When the V_O defect in rutile TiO₂ in P4₂/mnm, no. 136 (charge +1, spin 1/2, about Cs symmetry, nucleus: Ti with 6 O at 1.91 to 1.99 Å, 3.51 Å from the atom with the most spin) is calculated with DD-PBE0 on HSE06 geometries (remark: not checked against measurements; the defect's images may have set the spin's place; its structure isn't quite that of the measured centre; the sign means little, as η is near 1), the ⁴⁷Ti QCC is -12.5 MHz.